Calculations on an H atom (neighbours Ga at 1.72 Å (which has 3 O), Ga at 1.74 Å (4 O); nearest O at 2.69 and 2.82 Å) at an O vacancy holding one H (charge 0; as H on metal; the missing O was bonded to 2 Ga and 1 Zn; nearest metals Ga at 1.8 Å, Ga at 1.9 Å, Zn at 3.3 Å, Ga at 3.3 Å and Ga at 3.3 Å) in amorphous ternary oxide containing gallium and zinc in a mole ratio of 2 to 1 with HSE06 on r2SCAN geometries (remark: a learned potential made the glass; the structure isn't a minimum in HSE06; it may ionize in a larger cell; this form is never the stable one in HSE06) yield a l = 0 component of the spin population in the atom's PAW augmentation sphere of 0.002 electrons.
With HSE06 on r2SCAN geometries, we obtain for an In atom (neighbours O at 2.11, 2.14, 2.23, 2.24, 2.28 and 2.35 Å; nearest metal Ga at 3.03 Å; 5.74 Å from the defect) at an O vacancy with one H 2.5 Å away (charge 0; as H on metal; the missing O was bonded to 2 In and 2 Zn; the metals nearest to the vacant site are In at 2.3 Å, Zn at 2.4 Å, Zn at 2.4 Å, In at 2.8 Å and Zn at 2.9 Å) in glassy InGaZnO4 (remark: a learned potential made the glass; it may ionize in a larger cell; this form is never the stable one in HSE06) a l = 0 component of the spin population in the atom's PAW augmentation sphere of 0.008 electrons, a p-projected spin density integrated over the atomic PAW sphere of 0.003 electrons and a net spin of d character in the atom's projector augmented-wave sphere of 0.001 electrons.
Calculations on a Ga atom (neighbours O at 1.80, 1.80 and 1.85 Å; nearest metal Ga at 3.18 Å; 1.88 Å from the defect) at an O vacancy with one H 3.7 Å away (charge 0; as H on metal; the missing O was bonded to 3 Ga; the metals nearest to the vacant site are Ga at 1.8 Å, Ga at 1.9 Å, In at 2.7 Å, Ga at 2.9 Å and Ga at 3.8 Å) in amorphous ternary oxide containing indium and gallium in a mole ratio of 1 to 2 with r²SCAN (remark: a learned potential made the glass; this form is never the stable one in HSE06) yield a l = 0 component of the spin population in the atom's PAW augmentation sphere of 0.015 electrons, a p-projected spin density integrated over the atomic PAW sphere of 0.021 electrons and a net spin of d character in the atom's projector augmented-wave sphere of 0.009 electrons.
With r²SCAN, we obtain for an H atom (neighbours In at 1.86 Å (which has 5 O), In at 1.93 Å (5 O); nearest O at 2.47 and 2.51 Å) at an O vacancy with one H 3.3 Å away (charge 0; as H on metal; the missing O was bonded to 3 In; the metals nearest to the vacant site are In at 1.6 Å, In at 2.1 Å, In at 2.4 Å, In at 3.1 Å and In at 3.8 Å) in glassy In2O3 (remark: a learned potential made the glass; this form is never the stable one in HSE06) a l = 0 component of the spin population in the atom's PAW augmentation sphere of 0.003 electrons.
With r²SCAN, we obtain for an In atom (neighbours O at 2.03, 2.13, 2.14, 2.17 and 2.23 Å; nearest metal Ga at 3.10 Å; 4.31 Å from the defect) at an O vacancy with one H 3.2 Å away (charge 0; as H on metal; the missing O was bonded to 2 Ga and 1 Zn; the metals nearest to the vacant site are Ga at 1.8 Å, In at 1.9 Å, Zn at 1.9 Å, Ga at 3.2 Å and Ga at 3.3 Å) in In-Ga-Zn oxide (amorphous, 2:1:1 metal atomic ratio) (remark: a learned potential made the glass; this form is never the stable one in HSE06) a l = 0 component of the spin population in the atom's PAW augmentation sphere of 0.002 electrons, a p-projected spin density integrated over the atomic PAW sphere of 0.001 electrons and a net spin of d character in the atom's projector augmented-wave sphere of 0.000 electrons.
Calculations on an In atom (neighbours O at 2.10, 2.10, 2.12, 2.22 and 2.26 Å; nearest metal Zn at 3.04 Å; 5.07 Å from the defect) at an O vacancy with one H 2.9 Å away (charge 0; as H on metal; the missing O was bonded to 2 In, 1 Ga and 1 Zn; the metals nearest to the vacant site are Ga at 1.6 Å, In at 2.2 Å, In at 2.3 Å, Zn at 2.4 Å and Ga at 3.2 Å) in amorphous In-Ga-Zn oxide (In:Ga:Zn = 3:1:1) with LAK on r2SCAN geometries (remark: a learned potential made the glass; the structure isn't a minimum in HSE06; it may ionize in a larger cell; this form is never the stable one in HSE06) yield a l = 0 component of the spin population in the atom's PAW augmentation sphere of 0.001 electrons, a p-projected spin density integrated over the atomic PAW sphere of 0.000 electrons and a net spin of d character in the atom's projector augmented-wave sphere of 0.000 electrons.
With HSE06 on r2SCAN geometries, we obtain for an O atom (neighbours Ga at 1.90 Å (which has 3 O), Ga at 2.02 Å (5 O), Ga at 2.04 Å (4 O), Zn at 2.06 Å (4 O); 3.06 Å from the defect) at an O vacancy holding one H (charge 0; as H on metal; the missing O was bonded to 1 Ga and 3 Zn; nearest metals Zn at 1.8 Å, Zn at 2.0 Å, Ga at 2.2 Å, Zn at 2.5 Å and Zn at 3.2 Å) in amorphous In-Ga-Zn oxide (In:Ga:Zn = 1:3:6) (remark: a learned potential made the glass; this form is never the stable one in HSE06) a l = 0 component of the spin population in the atom's PAW augmentation sphere of 0.008 electrons and a p-projected spin density integrated over the atomic PAW sphere of 0.046 electrons.
Calculations on an O atom (neighbours In at 2.13 Å (which has 5 O), In at 2.13 Å (6 O), In at 2.17 Å (4 O), Zn at 2.21 Å (5 O); 2.9 Å from the defect) at an O vacancy with one H 2.3 Å away (charge 0; as H on metal; the missing O was bonded to 3 In; the metals nearest to the vacant site are In at 1.9 Å, In at 2.1 Å, In at 2.2 Å, In at 2.9 Å and In at 3.3 Å) in amorphous In-Zn oxide (In:Zn = 5:1) with LAK on r2SCAN geometries (remark: a learned potential made the glass; it may ionize in a larger cell; this form is never the stable one in HSE06) yield a l = 0 component of the spin population in the atom's PAW augmentation sphere of 0.005 electrons and a p-projected spin density integrated over the atomic PAW sphere of 0.046 electrons.